Simulation summary

transition-state theory on RPBE//r²SCAN+rVV10 run on low-cristobalite SiO2(101) carrying 4.9 single (Q³) SiOH groups per 100 Å², reaction O-Zr(NMe2)(OH)2* + H2O → O-Zr(OH)3* + HNMe2 (co-reactant's ligand exchange; following O-H* + Zr(NMe2)4 → O-Zr(NMe2)3* + HNMe2 and then O-Zr(NMe2)3* + H2O → O-Zr(NMe2)2(OH)* + HNMe2 and then O-Zr(NMe2)2(OH)* + H2O → O-Zr(NMe2)(OH)2* + HNMe2; the grafted Zr is bonded to one O and one OH of the surface), 1.63 nm² surface cell (remark: r2SCAN+rVV10 missed its lab check on barriers) finished: log10 of the rate constant (s⁻¹) for reaction from the adsorbed state at 100 °C = 8.6, log10 of the rate constant (s⁻¹) for reaction from the adsorbed state at 200 °C = 9.7, log10 of the rate constant (s⁻¹) for reaction from the adsorbed state at 300 °C = 10.4, log10 of the rate constant (s⁻¹) for reaction from the adsorbed state at 400 °C = 10.9
transition-state theory on HSE06-D3(BJ)//r²SCAN+rVV10 run on (OH + H)/Si0.5Ge0.5(100) (one Si–OH and one Ge–H per dimer, alternate sides of the row), etch step (*Ge)2(*GeH)Si(OH) + HF(g) + H2O(g) → (*Ge)2SiF(OH) + *GeH2 + H2O(g) (HF breaking the Si-Ge dimer bond, with H2O as the proton's relay), reacting Si: initial d(Si-O) = 1.66 Å, d(Si-Ge) = 2.39, 2.39, 2.46 Å, 2.46 Å bond broken, 1.22 nm² supercell (remark: r2SCAN+rVV10 missed its lab check on barriers; one random arrangement of the alloy) finished: log10 of the rate constant in s⁻¹ for reaction from the adsorbed state at 25 °C = -5.7, log10 of the rate constant in s⁻¹ for reaction from the adsorbed state at 250 °C = 1.1, log10 of the rate constant in s⁻¹ for reaction from the adsorbed state at 600 °C = 4.7
transition-state theory on rev-vdW-DF2//r²SCAN+rVV10 run on β-Si3N4(0001) with 6.0 NH2 and 6.0 NH per nm², reaction N-Zr(NMe2)3* + NH3 + NH3 → N-Zr(NH2)(NMe2)2* + HNMe2 + NH3 (co-reactant's ligand exchange; following N-H* + Zr(NMe2)4 → N-Zr(NMe2)3* + HNMe2; the grafted Zr is bonded to one NH and one NH2 of the surface), 1.50 nm² cell (remark: r2SCAN+rVV10 missed its lab check on barriers; the products lie above the transition state) finished: log10 of the rate constant (s⁻¹) for reaction from the adsorbed state at 100 °C = 1.8, log10 of the rate constant (s⁻¹) for reaction from the adsorbed state at 200 °C = 3.8, log10 of the rate constant (s⁻¹) for reaction from the adsorbed state at 300 °C = 5.1, log10 of the rate constant (s⁻¹) for reaction from the adsorbed state at 400 °C = 6.0
transition-state theory on HSE06-D3(BJ)//r²SCAN+rVV10 run on hydroxylated monoclinic ZrO2(001), with 7.5 bridging OH per nm², reaction O-AlMeCl* + H2O → O-AlCl(OH)* + CH4 (co-reactant's ligand exchange; following O-H* + AlMe2Cl → O-AlMeCl* + CH4; the grafted Al is bonded to two O and one OH of the surface), 1.07 nm² cell (remark: r2SCAN+rVV10 missed its lab check on barriers; a higher saddle may lie on the way; the barrier may be largely the molecule's release from another site) finished: log10 of the rate constant (s⁻¹) for reaction from the adsorbed state at 400 °C = 4.9
transition-state theory on HSE06-D3(BJ)//r²SCAN+rVV10 run on hydroxyl-covered (0001) face of hexagonal La2O3 with an areal density of 10.0 OH nm⁻², reaction O-H* + Zr(NEtMe)4 → O-Zr(NEtMe)3* + HNEtMe (first ligand exchange), surface cell area 1.20 nm² (remark: r2SCAN+rVV10 missed its lab check on barriers; crowded by its periodic images) finished: log10 of the rate constant in s⁻¹ from the adsorbed state at 100 °C = 11.3, log10 of the rate constant in s⁻¹ from the adsorbed state at 200 °C = 11.6, log10 of the rate constant in s⁻¹ from the adsorbed state at 300 °C = 11.8, log10 of the rate constant in s⁻¹ from the adsorbed state at 400 °C = 11.9
transition-state theory on r²SCAN+rVV10 run on otherwise H-covered Ge(110), reaction CH3* + H* → CH4(g) (recombinative desorption) at two top atoms that face each other across a trough (Ge-CH3 and Sn-H), 1.36 nm² cell (remark: this method missed its lab check on barriers) finished: log10[k(300 °C)/s⁻¹], starting from the first state of the path = -5.1, log10[k(400 °C)/s⁻¹], starting from the first state of the path = -2.5, log10[k(500 °C)/s⁻¹], starting from the first state of the path = -0.5
transition-state theory on r²SCAN+rVV10 run on otherwise hydrogen-covered, 2×1-reconstructed (001) surface of silicon, reaction Ga(CH3)2* + H* → GaCH3* + CH4(g) (elimination from an adsorbed fragment; the group's CH3 leaves with the other site's H, and its Ga atom bonds to that site) at the two atoms of one dimer (Si-Ga(CH3)2 and Si-H), 2.36 nm² surface cell (remark: not checked against measurements) finished: common logarithm of the barrier-crossing rate coefficient in s⁻¹ at 400 °C = -1.2, common logarithm of the barrier-crossing rate coefficient in s⁻¹ at 600 °C = 2.0, common logarithm of the barrier-crossing rate coefficient in s⁻¹ at 800 °C = 4.0, common logarithm of the barrier-crossing rate coefficient in s⁻¹ at 1000 °C = 5.4
transition-state theory on r²SCAN+rVV10 run on Ge(100)-(2×1) with SH-Ge-Ge-H dimers, all oriented the same way along the row, reaction S-H* + TiCl4 → S-TiCl3* + HCl (first ligand exchange), surface cell area 1.28 nm² (remark: this method missed its lab check on barriers) finished: log10 of the rate constant in s⁻¹ from the adsorbed state at 300 °C = 6.9, log10 of the rate constant in s⁻¹ from the adsorbed state at 400 °C = 7.7